DFT results

LuBiSc2(BO3)4(010) (P1, #1)
functional: r2SCAN
surface energy γ: 0.86 J/m^2